DFT results

| Compound | Case | Theory | Remark | Result |
|---|---|---|---|---|
| Ta(CH3CH(CH2)CH3)Br4* + H* → TaBr4* + CH3CH(CH3)CH3* on the Al-terminated Al3Ta(110) surface | - | rev-vdW-DF2 | this method puts whole depositions too far uphill | reaction energy relative to isolated adsorbed species, without coadsorbate interactions -1.77 eV |
| the reaction Mo(OH)F4* + H* → MoF4* + H2O* on Mo(110) | - | RPBE//rev-vdW-DF2 | this method puts whole depositions too far uphill | reaction energy relative to isolated adsorbed species, without coadsorbate interactions 0.69 eV |
| elementary step Ti(C6H6)2* + * → Ti(C6H6)* + C6H6* on Al-terminated Al3Ti(110) | - | optB88-vdW//rev-vdW-DF2 | this method puts whole depositions too far uphill | reaction energy relative to isolated adsorbed species, without coadsorbate interactions -1.18 eV |
| CHCHCHCHC* → CHCCHCHC* + H* on W(110) | - | RPBE//rev-vdW-DF2 | not checked against measurements | reaction energy relative to isolated adsorbed species, without coadsorbate interactions -0.81 eV |
| methylated amorphous SiO2 with 2.8 Si-CH3/nm² and 1.4 OH/nm² (model of SiOCH) | reaction O-H* + Ru(EtCp)2 → O-Ru(EtCp)* + EtCpH (Ru(EtCp)2 = bis(ethylcyclopentadienyl)ruthenium) at a full inhibitor layer of (dimethylamino)dimethyl(3,3,3-trifluoropropyl)silane (bound by SiMe2(C2H4CF3)(NMe2) + H* → SiC5H10F3* + C2H7N; 0.7 per nm²), 1.45 nm² periodic slab model | rev-vdW-DF2//r²SCAN+rVV10 | not checked against measurements; includes a rearrangement of the surface; one patch of a glass that a learned potential made; the slab may have a lower form | ΔEr for forming the adsorbed products from the non-interacting reactants 1.02 eV; E(separated products) − E(separated reactants) 2.47 eV |
| CC(O)O* dissociation into CO2* and C* on Ru(10-15) | - | RPBE//rev-vdW-DF2 | not checked against measurements | reaction energy relative to isolated adsorbed species, without coadsorbate interactions 0.22 eV |
| β-Si3N4(0001) with 6.0 OH and 6.0 NH per nm² | reaction O-H* + MoO2Br2 → O-MoOBr2(OH)*, 1.50 nm² cell | HSE06-D3(BJ)//r²SCAN+rVV10 | not checked against measurements; the slab has a lower form | ΔEr for forming the adsorbed products from the non-interacting reactants -0.65 eV |
| amorphous Al2O3 surface with an OH density of 7.2 nm⁻² | reaction [C4H9O3P]H* + MoOCl4 → [C4H9O3P]MoOCl3* + HCl at a full inhibitor layer of butylphosphonic acid (bound by BuPO3H2 + OH* → PC4H10O3* + H2O; 5.4 per nm²), 1.11 nm² periodic slab model | rev-vdW-DF2//r²SCAN+rVV10 | not checked against measurements; a chelated product may be lower; one patch of a glass that a learned potential made; other bonds change too; the reference layer relaxed to a lower form; the slab has a lower form | E(separated products) − E(separated reactants) 0.91 eV |
| breakdown of CHNH2 already adsorbed on N/Ti-terminated TiN(100) into NH2* and CH* | - | rev-vdW-DF2 | not checked against measurements | reaction energy relative to isolated adsorbed species, without coadsorbate interactions 0.28 eV |
| step in which adsorbed CHCHCHC(CH)CHC and adsorbed O react to give adsorbed CCHCHC(CH)CHC and adsorbed OH on Rh(111) | - | r²SCAN+rVV10//rev-vdW-DF2 | not checked against measurements; the slab's lower magnetic state isn't used | reaction energy relative to isolated adsorbed species, without coadsorbate interactions 0.08 eV |
| dissociation of SiI3N(C(CH3)(NCH(CH3)2))(CH(CH3)2)* into SiI2N(C(CH3)(NCH(CH3)2))(CH(CH3)2)* and I* on the Si-terminated CoSi2(111) surface | - | optB88-vdW//rev-vdW-DF2 | not checked against measurements; a lower, chelated state may have been missed | reaction energy relative to isolated adsorbed species, without coadsorbate interactions -2.00 eV |
| reaction Co(Me-amd)* + H* → Co* + HMe-amd* on Al/Co-terminated CoAl(110) | HMe-amd: N,N'-dimethylacetamidine, Me-amd: N,N'-dimethylacetamidinate | rev-vdW-DF2 | this method puts whole depositions too far uphill; the program warned about an electronic state | reaction energy relative to isolated adsorbed species, without coadsorbate interactions 0.34 eV |
| surface reaction MoCl5(ads) + SiI3(ads) → MoCl4(ads) + SiClI3(ads) on Si-terminated Mo3Si(110) | - | r²SCAN+rVV10//rev-vdW-DF2 | this method puts whole depositions too far uphill | reaction energy relative to isolated adsorbed species, without coadsorbate interactions -0.02 eV |
| amorphous WO3 with 4.1 OH per nm² (a model of tungsten's native oxide) | reaction O-H* + Ru(EtCp)2 → O-Ru(EtCp)* + EtCpH (Ru(EtCp)2 = bis(ethylcyclopentadienyl)ruthenium) at a full inhibitor layer of (dimethylamino)trimethylsilane (bound by SiMe3(NMe2) + H* → SiC3H9* + C2H7N; 2.7 per nm²), less one molecule per cell,, 1.46 nm² cell | optB88-vdW//r²SCAN+rVV10 | not checked against measurements; one patch of a glass that a learned potential made | ΔEr for forming the adsorbed products from the non-interacting reactants 1.45 eV; E(separated products) − E(separated reactants) 1.48 eV |
| otherwise H-terminated Si(001)-(2×1) | reaction BH3(g) → BH2* + H* (dissociative adsorption) at neighbouring atoms of two dimers in one row (bare Si and bare Si), 2.36 nm² simulation cell | HSE06-D3(BJ)//r²SCAN+rVV10 | not checked against measurements | reaction energy with the separated reactants as the zero of energy, to the product -2.40 eV |
| step in which adsorbed CH2C(O)O and adsorbed O react to give adsorbed CHC(O)O and adsorbed OH on Ir(211) | - | r²SCAN+rVV10//rev-vdW-DF2 | not checked against measurements | reaction energy relative to isolated adsorbed species, without coadsorbate interactions 0.03 eV |
| SiHOH* → SiOH* + H* on the Si-terminated (10-11) surface of hexagonal MoSi2 | - | r²SCAN+rVV10//rev-vdW-DF2 | not checked against measurements | reaction energy relative to isolated adsorbed species, without coadsorbate interactions -0.36 eV |
| bilayer-stepped 4H-SiC(000-1):H surface | reaction Cl(g) + H* → HCl(g) (abstraction by a radical) at a surface Si atom at a step's edge, 2.62 nm² simulation cell | ωB97M-V//r²SCAN+rVV10 | not checked against measurements; a carrier lies partly on the slab's underside | E(separated products) − E(separated reactants) -0.47 eV |
| the reaction CHCCHCHC* → CHCCH* + CHC* on N-terminated ε-TaN(10-11) | - | optB88-vdW//rev-vdW-DF2 | not checked against measurements | reaction energy relative to isolated adsorbed species, without coadsorbate interactions -0.23 eV |
| SiHBr2* decomposition to SiBr2* + H* on the Si termination of C49-TiSi2(021) in the a < c < b cell setting | - | rev-vdW-DF2 | not checked against measurements | reaction energy relative to isolated adsorbed species, without coadsorbate interactions -0.24 eV |
| splitting of surface-bound CH3CHC into surface-bound CH2CHC and one hydrogen adatom on the nickel/silicon-terminated (010) face of NiSi (b the shortest axis, c the longest) | - | RPBE//rev-vdW-DF2 | not checked against measurements | reaction energy relative to isolated adsorbed species, without coadsorbate interactions -0.02 eV |
| elementary step CH2CNC* + * → CH2C* + CN* on Al-terminated RuAl(100) | - | RPBE//rev-vdW-DF2 | not checked against measurements | reaction energy relative to isolated adsorbed species, without coadsorbate interactions -0.21 eV |
| bare Cu(111) | reaction HfCp(NMe2)3 → Hf(NMe2)3* + C5H5* (HfCp(NMe2)3 = (cyclopentadienyl)tris(dimethylamido)hafnium), 0.88 nm² cell | rev-vdW-DF2//r²SCAN+rVV10 | not checked against measurements | annealed-surface reaction energy, separated reactants to adsorbed products -1.21 eV |
| amorphous-like RuO2 layer on Ru(0001) with 3.8 surface OH per nm² (modelling Ru's native oxide) | reaction MoOF4 → MoOF3* + F*, 1.57 nm² periodic slab model | r²SCAN+rVV10 | not checked against measurements; one patch of a glass that a learned potential made | ΔEr for forming the adsorbed products from the non-interacting reactants -1.24 eV |